{"formula": "Al2WMo", "sg": "P4mm", "xc": "DFT-LDA", "density of electronic states g(E) within roughly 0.2 eV on either side of the Fermi level [states/eV per atom]": 0.471, "mean Fermi speed [10⁵ m/s]": 4.578}
{"formula": "Y2ScGaN", "sg": "P4/mmm", "xc": "r²SCAN+SOC", "density of electronic states g(E) within roughly 0.2 eV on either side of the Fermi level [states/eV per atom]": 0.440}
{"formula": "MgSn2 intermetallic", "sg": "P-62m", "xc": "OFR2", "remark": "doubtful", "density of electronic states g(E) within roughly 0.2 eV on either side of the Fermi level [states/eV per atom]": 0.472}
{"formula": "Co2NiAl", "sg": "P4/mmm", "case": "-2% uniaxial strain along [110]", "xc": "r²SCAN+rVV10", "density of electronic states g(E) within roughly 0.2 eV on either side of the Fermi level [states/eV per atom]": 0.650, "mean Fermi speed [10⁵ m/s]": 2.601, "spin polarization near the Fermi level [%]": -63.15, "maximum local spin moment [μ_B]": 1.659}